First-principles data

* isolated neutral H–Sn diatomic system, lowest electronic state found, classical scattering by the repulsive part of the potential, Sn striking H at rest, by laboratory energy: scalar-relativistic r²SCAN (remark: not checked against measurements) elastic stopping cross section at 11877 eV 227 eV Å², elastic stopping cross section at 35630 eV 321 eV Å², elastic stopping cross section at 118768 eV 396 eV Å², elastic stopping cross section at 356304 eV 381 eV Å²